Q: What does DFT (PBE) give for NaLiNb2O6 (R3) (2 + 2 superlattice)?
A: The ρ<sub>calc</sub> is 4.411 g/cm³, the mean nearest-neighbor separation is 1.962 Å, the a is 5.391 Å, the unit cell dimension c is 27.98 Å, the average distance d<sub>avg</sub> from Li to the 6 nearest atoms is 2.250 Å and the average distance d<sub>avg</sub> from Na to the 6 nearest atoms is 2.411 Å.

Q: What does DFT (PBEsol) give for As2 In3 P1 (P3m1)?
A: The ρ<sub>calc</sub> is 5.325 g/cm³, the mean nearest-neighbor separation is 2.591 Å, the a is 4.257 Å, the unit cell dimension c is 10.44 Å and the average distance d<sub>avg</sub> from P to the 4 nearest atoms is 2.575 Å.

Q: What does PBE+D3(BJ) give for Mo1 S1 Se1 Te2 V1 (P3m1) ((2,2) superlattice)?
A: The ρ<sub>calc</sub> is 6.800 g/cm³, the mean nearest-neighbor separation is 2.527 Å, the a is 3.363 Å, the unit cell dimension c is 25.58 Å, the average distance d<sub>avg</sub> from Mo to the 6 nearest atoms is 2.596 Å and the average distance d<sub>avg</sub> from V to the 6 nearest atoms is 2.547 Å.

Q: What does DFT (PBEsol) give for Al2 As3 In2 Sb1 (C2)?
A: The ρ<sub>calc</sub> is 4.871 g/cm³, the mean nearest-neighbor separation is 2.530 Å, the a is 13.32 Å, the unit-cell parameter b is 5.996 Å, the unit cell dimension c is 6.000 Å and the conventional unit-cell parameter β is 116.3 °.

Q: What does DFT (PBE) give for BaSrTi2O6 (R-3m) (2 + 2 superlattice)?
A: The ρ<sub>calc</sub> is 5.473 g/cm³, the mean nearest-neighbor separation is 2.149 Å, the a is 5.637 Å, the unit cell dimension c is 27.56 Å, the average distance d<sub>avg</sub> from Ba to the 12 nearest atoms is 2.834 Å and the average distance d<sub>avg</sub> from Sr to the 12 nearest atoms is 2.800 Å.

Task: estimate the DFT-LDA result for Cd1 Mg1 O4 Zn2 (P4/mmm) ((2,2) superlattice).
Answer: ρ<sub>calc</sub> 6.679 g/cm³, mean nearest-neighbor separation 2.092 Å, a 3.083 Å, unit cell dimension c 17.34 Å, average distance d<sub>avg</sub> from Mg to the 6 nearest atoms 2.129 Å and average distance d<sub>avg</sub> from Cd to the 6 nearest atoms 2.223 Å

Q: What does DFT (PBEsol) give for As1 Ga3 P1 Sb1 (Cm)?
A: The ρ<sub>calc</sub> is 5.138 g/cm³, the mean nearest-neighbor separation is 2.421 Å, the a is 13.44 Å, the unit-cell parameter b is 4.054 Å, the unit cell dimension c is 5.730 Å and the conventional unit-cell parameter β is 115.2 °.

Task: estimate the r2SCAN meta-GGA result for Au3 Mg1 (P6<sub>3</sub>/mmc).
Answer: ρ<sub>calc</sub> 14.76 g/cm³, mean nearest-neighbor separation 2.872 Å, a 5.785 Å, unit cell dimension c 4.775 Å and average distance d<sub>avg</sub> from Mg to the 12 nearest atoms 2.899 Å

Task: estimate the DFT (PBEsol) result for Li2Mg2BiAs (P4mm) (1 + 1 superlattice).
Answer: ρ<sub>calc</sub> 4.786 g/cm³, mean nearest-neighbor separation 2.718 Å, a 4.108 Å, unit cell dimension c 7.120 Å, average distance d<sub>avg</sub> from As to the 9 nearest atoms 2.780 Å and average distance d<sub>avg</sub> from Bi to the 9 nearest atoms 2.937 Å

Q: What does r2SCAN meta-GGA give for Al4 As4 Bi1 In2 P1 (P3m1) ((1,1) superlattice)?
A: The ρ<sub>calc</sub> is 4.757 g/cm³, the mean nearest-neighbor separation is 2.501 Å, the a is 4.142 Å, the unit cell dimension c is 20.61 Å, the average distance d<sub>avg</sub> from P to the 4 nearest atoms is 2.500 Å and the average distance d<sub>avg</sub> from Bi to the 4 nearest atoms is 2.766 Å.

Task: estimate the DFT (PBE) result for K2TaNbO6 (Fm-3m) (1 + 1 superlattice).
Answer: ρ<sub>calc</sub> 5.696 g/cm³, mean nearest-neighbor separation 2.180 Å, a 8.054 Å, average distance d<sub>avg</sub> from Nb to the 6 nearest atoms 2.012 Å and average distance d<sub>avg</sub> from Ta to the 6 nearest atoms 2.015 Å

Task: estimate the DFT (PBEsol) result for CuPt-ordered Ga2PAs (R3m).
Answer: ρ<sub>calc</sub> 4.771 g/cm³, mean nearest-neighbor separation 2.380 Å, a 3.923 Å, unit cell dimension c 19.22 Å and average distance d<sub>avg</sub> from Ga to the 4 nearest atoms 2.403 Å

Task: estimate the DFT (PBEsol) result for InGaP2 (P-4m2).
Answer: ρ<sub>calc</sub> 4.516 g/cm³, mean nearest-neighbor separation 2.439 Å, a 3.993 Å, unit cell dimension c 17.05 Å and average distance d<sub>avg</sub> from P to the 4 nearest atoms 2.452 Å

Task: estimate the DFT (PBE) result for ordered SnTe<sub>0.5</sub>Se<sub>0.5</sub> (P4/mmm).
Answer: ρ<sub>calc</sub> 6.077 g/cm³, mean nearest-neighbor separation 3.119 Å, a 4.410 Å, unit cell dimension c 6.237 Å and average distance d<sub>avg</sub> from Te to the 6 nearest atoms 3.119 Å

Q: What does DFT (PBE) give for Cd1 S1 Se1 Zn1 (P-4m2) ((2,2) superlattice)?
A: The ρ<sub>calc</sub> is 4.860 g/cm³, the mean nearest-neighbor separation is 2.474 Å, the a is 4.099 Å, the unit cell dimension c is 11.75 Å, the average distance d<sub>avg</sub> from Se to the 4 nearest atoms is 2.567 Å and the average distance d<sub>avg</sub> from S to the 4 nearest atoms is 2.482 Å.

Q: What does r2SCAN meta-GGA give for Al2 Co2 Nb1 Pt2 Ti1 (Pmmm) ((1,1) superlattice)?
A: The ρ<sub>calc</sub> is 10.41 g/cm³, the mean nearest-neighbor separation is 2.626 Å, the a is 3.653 Å, the unit-cell parameter b is 3.773 Å, the unit cell dimension c is 8.135 Å and the average distance d<sub>avg</sub> from Ti to the 12 nearest atoms is 2.695 Å.

Q: What does DFT (PBE) give for Sr2Pd4As2SbP (P4mm) (1 + 1 superlattice)?
A: The ρ<sub>calc</sub> is 7.241 g/cm³, the mean nearest-neighbor separation is 2.700 Å, the a is 4.427 Å, the unit cell dimension c is 10.57 Å, the average distance d<sub>avg</sub> from Sb to the 5 nearest atoms is 2.696 Å and the average distance d<sub>avg</sub> from P to the 5 nearest atoms is 2.485 Å.

Q: What does DFT (PBE) give for Al1 Ga2 In1 Sb4 (P3m1) ((1,1) superlattice)?
A: The ρ<sub>calc</sub> is 5.035 g/cm³, the mean nearest-neighbor separation is 2.719 Å, the a is 4.461 Å, the unit cell dimension c is 14.70 Å, the average distance d<sub>avg</sub> from In to the 4 nearest atoms is 2.816 Å and the average distance d<sub>avg</sub> from Al to the 4 nearest atoms is 2.718 Å.

Q: What does DFT (PBEsol) give for Co2 Fe2 Ni1 Pd1 (P3m1) ((2,2) superlattice)?
A: The ρ<sub>calc</sub> is 9.479 g/cm³, the mean nearest-neighbor separation is 2.478 Å, the a is 2.548 Å, the unit cell dimension c is 24.59 Å, the average distance d<sub>avg</sub> from Ni to the 12 nearest atoms is 2.507 Å and the average distance d<sub>avg</sub> from Pd to the 12 nearest atoms is 2.594 Å.

Q: What does DFT (PBE) give for CoNiSSe (P3m1) (1 + 1 superlattice)?
A: The ρ<sub>calc</sub> is 6.758 g/cm³, the mean nearest-neighbor separation is 2.382 Å, the a is 3.517 Å, the unit cell dimension c is 5.246 Å, the average distance d<sub>avg</sub> from Ni to the 8 nearest atoms is 2.499 Å and the average distance d<sub>avg</sub> from Co to the 8 nearest atoms is 2.440 Å.

Task: estimate the DFT (PBE) result for CsKNa2Au4 (Pmmm) (1 + 1 superlattice).
Answer: ρ<sub>calc</sub> 7.213 g/cm³, mean nearest-neighbor separation 3.187 Å, a 3.858 Å, unit-cell parameter b 7.716 Å, unit cell dimension c 7.780 Å and average distance d<sub>avg</sub> from Cs to the 14 nearest atoms 3.763 Å

Task: estimate the DFT (PBEsol) result for As1 Bi1 Nb3 P2 Ta1 (Pmm2) ((1,1) superlattice).
Answer: ρ<sub>calc</sub> 9.487 g/cm³, mean nearest-neighbor separation 2.578 Å, a 3.433 Å, unit-cell parameter b 3.435 Å, unit cell dimension c 11.96 Å and average distance d<sub>avg</sub> from As to the 6 nearest atoms 2.603 Å

Q: What does r2SCAN meta-GGA give for Al2 As3 Ga2 Sb1 (P3m1) ((2,2) superlattice)?
A: The ρ<sub>calc</sub> is 4.612 g/cm³, the mean nearest-neighbor separation is 2.482 Å, the a is 4.082 Å, the unit cell dimension c is 13.47 Å, the average distance d<sub>avg</sub> from Ga to the 4 nearest atoms is 2.513 Å and the average distance d<sub>avg</sub> from Al to the 4 nearest atoms is 2.507 Å.

Q: What does DFT-LDA give for B4 Co1 Fe1 Pd1 Pt1 (Pm) ((1,1) superlattice)?
A: The ρ<sub>calc</sub> is 10.79 g/cm³, the mean nearest-neighbor separation is 1.958 Å, the a is 3.892 Å, the unit-cell parameter b is 3.040 Å, the unit cell dimension c is 5.980 Å and the conventional unit-cell parameter β is 90.06 °.